{"formula": "orthorhombic As4 La3 Y1", "sg": "Cmmm, #65", "case": "keeping the La3YSb4 lattice", "xc": "DFT-HSE06", "calculated bandgap energy [eV]": 0.31}